[an optimally tuned hybrid with spin-orbit coupling] monoclinic Ba2 O8 P2 Zn1 in P2₁/c: calculated VBM–CBM gap = 8.1 eV
[HSE] orthorhombic Er1 Mo1 N2 in Pnma (remark: 4f levels left out): calculated VBM–CBM gap = 0.0 eV
[DD-RSH-CAM with spin-orbit coupling] orthorhombic Ag1 Au1 Ba4 O6 in Cmcm: calculated VBM–CBM gap = 4.0 eV
[HSE] cubic As4 Ba4 Ge1 in P4̄3n: calculated VBM–CBM gap = 1.5 eV
[HSE] In4SeS5 in Pmmn: calculated VBM–CBM gap = 1.3 eV
[r²SCAN] orthorhombic Cu2 Y2 Zn1 in Immm: calculated VBM–CBM gap = 0.0 eV
[HSE] triclinic In12 O28 Pd1 V3 in P1: calculated VBM–CBM gap = 1.2 eV
[DD-RSH-CAM with spin-orbit coupling] orthorhombic As1 Se4 Tl3 in Pnma: calculated VBM–CBM gap = 1.4 eV